Simulation summary

HISS gives a Si dangling bond (backed by one Ge, one O and one Si) with P in place of the Si near the interface of HfO2/SiO2 on Si0.5Ge0.5(001) strained to Si (0.4 Å into the Si0.5Ge0.5 from interface 4, the lower (001) face of Si0.5Ge0.5 against SiO2) (remark: one site in one model; shallow levels aren't counted) a charge state stable throughout the band gap of Si₀.₅Ge₀.₅ of 0.00 e. r2SCAN+rVV10 gives a freestanding (111)-oriented cubic Fm-3m HfO₂ thin film with a thickness of 5 cation layers (with 2 × (O replaced by 2 F) on each face per 44 Å² cell) (remark: not checked against measurements; the film left that phase as it relaxed, and what it became depends on the search) an average bond length d of surface F atoms with 1 cation neighbor of 1.89 Å, an average atoms-in-molecules (AIM) charge per surface F atom bonded to 1 cation of -0.66 e, an average surface M–F_2c bond length of 2.13 Å, a Bader partial charge averaged over surface fluorine atoms bridging 2 cations of -0.75 e, an average surface M–O_3c bond length of 2.09 Å and a Bader partial charge averaged over surface oxygen atoms bridging 3 cations of -1.30 e.